Ge3N4 (P31c) was studied in TPSS (remark: doubtful: it includes the strain energy of another functional's geometry), where its formation energy equals 0.01 eV per atom. Experiment gives Ge3N4 (phase not stated) a formation enthalpy of -65.3 kJ/mol (298 K).
Zr3Ag3Zn2 (Pmm2) was studied in LDA (remark: doubtful: it includes the strain energy of another functional's geometry), where its formation energy equals -0.05 eV per atom.
Li5VO4 (Pmn21) was studied in PBE+U, where its formation energy equals -2.16 eV per atom.
Ba2LaSbO6 (R-3, no. 148) was studied in GGA-PBEsol, where its formation energy equals -2.72 eV per atom.